Simulation summary

a 2-atom Mn cluster on TiN(111), with a full layer of F in the places of the next N, lowest flat-lying form
functional: r2SCAN+rVV10
remark: an idealized termination
shortest Mn-Mn bond length in the cluster: 2.86 Å
d<sub>min</sub>(F_surf): 2.17 Å
Q<sub>Bader</sub> of the cluster: 0.97 e
net Hirshfeld spin moment of the cluster: 10.7 μ_B
cluster–support adhesion energy, E<sub>adh</sub> (gas-phase cluster fixed in the adsorbed geometry as reference, positive for binding): 1.15 eV